formula, case, theory, remark, upper temperature limit of the ALD window (scanned from 50 to 400 °C) [°C]
"thermal ALD of Ni on Ni(111) from NiCp2, then H2O", "doses: 10 Pa for 2 s then 100 Pa for 10 s, with 5 s purges", a mean-field microkinetic model on optB88-vdW//rev-vdW-DF2 (worse than guessing on published processes), "this model missed its lab check; the model has no sink for the precursor's carbon, so any that stays limits growth; no sign that the precursor is stable", 400